{"formula": "α-cristobalite SiO2(101) with a single-silanol density of 4.9 nm⁻²", "case": "reaction Zr-O-H* + ZrCl4 → Zr-O-ZrCl3* + HCl (next cycle's ligand exchange; following O-H* + ZrCl4 → O-ZrCl3* + HCl and then O-ZrCl3* + H2O → O-ZrCl2(OH)* + HCl and then O-ZrCl2(OH)* + H2O → O-ZrCl(OH)2* + HCl and then O-ZrCl(OH)2* + H2O → O-Zr(OH)3* + HCl; the grafted Zr is bonded to one O and one OH of the surface), 1.63 nm² supercell", "xc": "r²SCAN+rVV10", "energy of the slab's highest occupied state with respect to vacuum prior to reaction [eV]": -7.67, "slab LUMO energy relative to vacuum before the reaction step [eV]": -1.26, "transition-state shift in the cell's outward dipole with respect to the surface before the reaction step [e Å]": -0.69}
{"formula": "a 6-atom Zn cluster on monolayer 1T-HfS2", "case": "lowest form found, unreacted with the surface", "xc": "rev-vdW-DF2", "remark": "the same calculation in r2SCAN+rVV10 missed its lab check; a larger cell may hold a lower, longer shape", "E_b = [n E_adatom/slab − E_cluster/slab − (n − 1) E_slab]/n [eV]": 0.38, "binding energy of one atom to the rest of the adsorbed cluster, relative to an isolated adatom (positive if bound) [eV]": 0.59, "formation energy per metal atom (reference: bulk metal) [eV]": 0.56, "cluster binding energy per atom with respect to atoms in vacuum (> 0 if bound) [eV]": 0.54, "dissociation energy into adsorbed 4-atom and 2-atom clusters [eV]": 0.89, "dissociation energy into adsorbed 3-atom and 3-atom clusters [eV]": 0.68}
{"formula": "α-Al2O3", "sg": "R-3c", "case": "Ga on Al's site next to Y on Al's site, charge -1, spin 1/2, about C1 symmetry, nucleus: Al with 6 O at 1.70 to 2.05 Å, 3.82 Å from the atom with the most spin", "xc": "DD-PBE0 on HSE06 geometries", "remark": "this charge is never the stable one; the isotropic part lacks core polarization", "²⁷Al isotropic hyperfine coupling constant [MHz]": 24.0, "²⁷Al anisotropic hyperfine constant b (A∥ = a + 2b) [MHz]": 1.43}
{"formula": "dititanium nitride (Ti2N)", "sg": "No. 136", "case": "Cl at a vacancy trap on the N sublattice, Cl coordinated by 6 Ti, vacancy formation energy included, Cl referenced to Cl2 gas and removed N to elemental N", "xc": "PBEsol on rescaled r²SCAN geometries", "remark": "not checked against measurements", "solution energy without ZPE correction [eV]": 3.99, "solution energy with zero-point vibrational energy (ZPVE) evaluated at the r2SCAN level [eV]": 4.05}
{"formula": "amorphous In-Ga mixed oxide with a molar In-to-Ga ratio of 1:2", "case": "O atom (bonded to 1 In and 2 Ga; 3.76 Å from the defect) at an O vacancy holding two H (charge +2; as one H on metal and a hydroxyl; the missing O was bonded to 2 In and 1 Ga; nearest metals Ga at 1.9 Å, In at 2.7 Å, Ga at 3.0 Å, Ga at 3.2 Å and In at 3.4 Å)", "xc": "LAK on r²SCAN geometries", "remark": "such values missed their lab check; a learned potential made the glass", "nuclear quadrupole coupling constant C_Q of ¹⁷O [MHz]": 5.37}
{"formula": "reaction MoO(PhEt)* → MoO* + PhEt* on Mo(110)", "case": "PhEt: ethylbenzene", "xc": "harmonic transition-state theory on optB88-vdW//rev-vdW-DF2", "remark": "the same calculation in rev-vdW-DF2 missed its lab check on barriers; an adsorbate's ring lies on the surface, and has nearly left its metal; the saddle has no imaginary mode on a rigid slab", "decadic logarithm of the forward rate coefficient in s⁻¹ at 200 °C": 6.3, "decadic logarithm of the forward rate coefficient in s⁻¹ at 300 °C": 7.4, "decadic logarithm of the forward rate coefficient in s⁻¹ at 400 °C": 8.2}
{"formula": "t-Hf0.25Zr0.75O2:Ga (P42/nmc) with 6.25% Ga on the cation sublattice and 1.56% charge-compensating V_O on the O sublattice", "case": "σ = 0, single SQS configuration, Zr23Hf7Ga2O63", "xc": "DFT (r2SCAN)", "remark": "not checked against measurements", "shortest cell edge in the pseudocubic setting [angstrom]": 5.074, "intermediate pseudocubic lattice parameter [angstrom]": 5.074, "largest pseudocubic lattice parameter [angstrom]": 5.214}
{"formula": "am-HfO2 with a surface F concentration of 6.7 at./nm²", "case": "surface Hf atom (bonded to 6 O, and to O of the adsorbate; 3.9 Å below the adsorbate-free surface's top heavy atom) beside intact adsorbed HCOOH, surface coverage 0.84 nm⁻²", "xc": "r²SCAN on r²SCAN+rVV10 geometries", "remark": "one small patch, and a learned potential made the glass; the surface is metastable, as it has a lower form; at best metastable, as a reacted form is lower; a bond of the surface opens", "ground-state QTAIM charge of Hf [e]": 2.66, "Bader charge of Hf with the core hole (hole charge included) [e]": 2.79}
{"formula": "Li-doped m-Hf0.5Zr0.5O2 (P21/c), 6.25 cat% Li, with 4.69% compensating O vacancies", "case": "σ = 0, single SQS configuration, Hf15Zr15Li2O61", "xc": "r²SCAN+rVV10", "monoclinic angle [deg]": 99.2, "cell volume normalized per cation site [Å^3]": 34.57}
{"formula": "P42/nmc-phase Hf0.5Zr0.5O2 whose cation sites are 3.12% Sc and whose anion sites are 1.56% F", "case": "σ = 0, single SQS configuration, Zr16Hf15ScO63F", "xc": "hybrid DFT (HSE06)", "remark": "not checked against measurements", "calculated band gap (counting any defect levels) [eV]": 6.0}
{"formula": "antipolar orthorhombic (Pbca) Hf0.5Zr0.5O2 co-doped with 6.25 cat.% Al and 3.12 cat.% W", "case": "σ = 0, single SQS configuration, Zr15Hf14Al2WO64", "xc": "DFT (r2SCAN)", "remark": "not checked against measurements", "shortest cell edge in the pseudocubic setting [angstrom]": 4.996, "intermediate pseudocubic lattice parameter [angstrom]": 5.062, "largest pseudocubic lattice parameter [angstrom]": 5.219}
{"formula": "InGaZnO4 (amorphous)", "case": "Zn atom (neighbours O at 1.83, 1.86 and 1.97 Å; nearest metal Zn at 2.76 Å; 3.94 Å from the defect) at interstitial H (charge +1; as a hydroxyl; nearest metals Zn at 2.6 Å, In at 2.6 Å, Ga at 2.6 Å, In at 2.7 Å and Zn at 2.8 Å)", "xc": "DFT (r2SCAN)", "remark": "such values missed their lab check; a learned potential made the glass; includes a lasting rearrangement of the glass", "QCC C_Q for Zn-67 [MHz]": 51.7, "EFG asymmetry parameter η": 0.66}
{"formula": "pristine TiN (100) facet", "case": "C atom (bonded to H and 2 C, and to Ti of the surface) of intact adsorbed (benzene)(1,3-cyclohexadiene)ruthenium, surface coverage 0.86 nm⁻²", "xc": "r²SCAN ΔSCF on r²SCAN+rVV10 geometries", "remark": "not checked against measurements; partly dissociated, with a bond stretched by over 18%", "core-level C 1s binding-energy shift (relative to C bonded to H, 2 C and Ru in gaseous Ru(C6H6)(chd), a mean over 6 such atoms, after adding the adsorbate-free surface's work function) [eV]": -3.11, "initial-state part of the C 1s shift (relative to C bonded to H, 2 C and Ru in gaseous Ru(C6H6)(chd), a mean over 6 such atoms, after adding the adsorbate-free surface's work function) [eV]": -0.78, "final-state (screening) part of the C 1s shift (relative to C bonded to H, 2 C and Ru in gaseous Ru(C6H6)(chd), a mean over 6 such atoms, after adding the adsorbate-free surface's work function) [eV]": -2.33}
{"formula": "Sn on Ga's site near the interface of amorphous Al2O3 on amorphous InGa3Zn2O8", "case": "4.3 Å into the amorphous InGa3Zn2O8 from interface 1, at a site bonded to 4 O", "xc": "DFT (r2SCAN)", "remark": "one site in one model; shallow levels aren't counted; includes a wider rearrangement of the stack", "charge state stable throughout the band gap of amorphous InGa3Zn2O8 [e]": 1}
{"formula": "GaN in the flat-layer P6_3/mmc-type hexagonal structure (planarity imposed), with Zn on 25% and W on 8.33% of cation sites", "case": "σ = 0, single SQS configuration, Ga32Zn12W4N48", "xc": "r²SCAN+rVV10", "remark": "not checked against measurements", "cell length a [angstrom]": 3.338, "c-axis lattice parameter [angstrom]": 4.735}
{"formula": "V_S + Cl near the interface of amorphous HfO2 on single-layer WS2", "case": "1.5 Å inside the WS2 monolayer, measured from interface 1", "xc": "r²SCAN+rVV10", "remark": "one site in one model; includes a wider rearrangement of the stack; not checked against measurements", "binding energy with respect to atomic Cl (positive = exothermic binding), q = 0 → 0 [eV]": 3.10}
{"formula": "amorphous In-Ga oxide (In:Ga = 1:5)", "case": "In atom (bonded to 5 O; 3.80 Å from the defect) at interstitial H (charge -1; as H on metal; nearest metals In at 1.8 Å, Ga at 2.5 Å, Ga at 2.7 Å, Ga at 2.9 Å and Ga at 3.0 Å)", "xc": "LAK on r²SCAN geometries", "remark": "such values missed their lab check, which had only other elements; a learned potential made the glass; usually not the lowest form at this charge", "quadrupole coupling constant C_Q of ¹¹⁵In [MHz]": 298}
{"formula": "amorphous phase of Nb2O5", "case": "reaction Nb-O + NH3 → Nb-NH2 + H-O of one molecule with one Nb-O bond, product state, one 1.86 Å Nb–O bond chosen for a low-energy product, attacked Nb bonded to 5 O, leaving O bonded to 2 Nb at 110° to the reacting bond", "xc": "r²SCAN+rVV10", "remark": "a learned potential made the glass; other bonds change too; the attacked bond doesn't fully break", "distance between the attacked Nb and the leaving O [angstrom]": 2.10, "interatomic distance from the attacked Nb center to the N of the reacting molecule [angstrom]": 2.15, "N–H distance (N from the molecule, H the transferred atom) [angstrom]": 3.52, "separation between the departing oxygen and the hydrogen being transferred [angstrom]": 0.97}
{"formula": "wurtzite AlN", "sg": "P63mc", "case": "Y on Al's site next to interstitial N, charge +2, spin 1/2, about C1 symmetry, nucleus: N with 1 N at 1.19 Å, 1 Al at 1.88 Å and 1 Y at 2.35 Å, part of the defect and with the most spin", "xc": "PBEsol on HSE06 geometries", "a_iso(¹⁴N) [MHz]": 7.60, "axial part b of the ¹⁴N hyperfine interaction (A∥ = a_iso + 2b) [MHz]": 25.7, "C_Q(¹⁴N) [MHz]": 3.97, "site spin magnetisation (Voronoi-cell integration) [electrons]": 0.476}
{"formula": "hydroxylated anatase TiO2 (001) facet with 4.7 singly coordinated OH groups per nm²", "case": "C atom (in C7H11NTi; bonded to 3 H and N; one of 2 alike) of the adsorbed product of the step O-H* + O-Ti(C5H5)(NMe2)2* → (O)2Ti(C5H5)(NMe2)* + HNMe2 (earlier: TiCp(NMe2)3 binds at O-H and loses NMe2 as HNMe2), surface coverage 0.78 nm⁻²", "xc": "r²SCAN+rVV10", "remark": "the real surface's full reconstruction is left out; the product may have lower forms", "shortest C–H bond [angstrom]": 1.09, "length of the longest carbon–hydrogen bond [angstrom]": 1.10, "carbon–nitrogen bond length [angstrom]": 1.45, "height h above the top non-H atom of the adsorbate-free slab [angstrom]": 2.4}
{"formula": "reaction NiCp2* → Ni(Cp)* + (Cp)* on Ni/Si-terminated NiSi(111) precovered with 1.3 (Cp) per nm²", "case": "surface cell area 1.54 nm²", "xc": "r²SCAN+rVV10//rev-vdW-DF2", "remark": "the same calculation in rev-vdW-DF2 missed its lab check on clean surfaces' barriers; any barrier to entering the layer is left out; the saddle is mainly another motion than the bond's breaking", "TS energy vs. gas-phase reactant [eV]": -0.28}
{"formula": "wurtzite GaN co-doped with Mg (25% of cation sites) and Mo (8.33% of cation sites)", "case": "stress-free, single Ga32Mg12Mo4N48 special quasirandom structure, collective polarization reversal through the hexagonal-BN-like intermediate", "xc": "r²SCAN+rVV10", "remark": "not checked against measurements; an electronic state is unsure; a structure has almost no gap, so the k-mesh may be too coarse", "polarization switching barrier [meV per formula unit]": 254.8, "energy difference between the reversed and initial states at fixed dopant positions [meV per formula unit]": 18.3}
{"formula": "amorphous 1:4:1 indium-gallium-zinc oxide", "case": "O atom (neighbours Ga at 1.85 Å (which has 4 O), Ga at 1.87 Å (4 O), In at 2.28 Å (6 O); 2.49 Å from the defect) at an O vacancy (charge 0; the missing O was bonded to 2 Ga and 1 Zn; nearest metals Ga at 1.6 Å, Zn at 1.7 Å, Ga at 2.2 Å, Ga at 2.6 Å and In at 3.3 Å)", "xc": "r²SCAN with half a core hole", "remark": "such values missed their lab check; a learned potential made the glass", "shift in the O K-edge absorption threshold with respect to the same atom without the defect [eV]": -0.37, "O K-edge XAS spectral centroid relative to that of the same atom in the absence of the defect [eV]": -0.34}
{"formula": "amorphous phase of Si2N2O", "case": "reaction Si-O + H2S → Si-SH + H-O of one molecule with one Si-O bond, on average for 3 bonds taken as representative", "xc": "rev-vdW-DF2 on r²SCAN+rVV10 geometries", "remark": "barely checked against measurements; a learned potential made the glass; probably about 0.2 eV too low, to judge by coupled cluster on molecules; at some sites the attacked bond doesn't fully break; includes the molecule's move from another atom, where it may react more easily; at some sites a higher saddle may lie on the way", "energy barrier relative to the most stable pre-reaction complex at the bond [eV]": 2.19}